Q: What does r²SCAN give for an O atom (bonded to 2 Ga and 1 Zn; 3.51 Å from the defect) at an O vacancy (charge 0; the missing O was bonded to 2 In, 1 Ga and 1 Zn; nearest metals Ga at 1.4 Å, In at 2.0 Å, Zn at 2.5 Å, In at 2.7 Å and Zn at 3.2 Å) in non-crystalline InGaZnO$_4$ (remark: not checked against measurements; a learned potential made the glass; with the core hole its sign may differ)?
A: The initial-state ΔBE(O 1s) vs. the O mean in the defect-free film is 0.13 eV and the initial-state chemical shift of the O 1s XPS binding energy from the same atom's defect-free value is 0.06 eV.

Q: What does r²SCAN give for an O atom (bonded to 3 In and 1 Ga; 3.86 Å from the defect) at an O vacancy (charge +2; the missing O was bonded to 2 In and 2 Zn; nearest metals In at 2.5 Å, Zn at 2.6 Å, Zn at 2.6 Å, Zn at 2.6 Å and In at 2.7 Å) in amorphous InGaZnO_x (In/Ga/Zn molar ratio 5/1/6) (remark: not checked against measurements; a learned potential made the glass; without the cell's charged background, about 0.2 eV higher per unit of positive charge; with the core hole its sign may differ)?
A: The initial-state ΔBE(O 1s) vs. the O mean in the defect-free film is 0.14 eV and the initial-state chemical shift of the O 1s XPS binding energy from the same atom's defect-free value is 0.06 eV.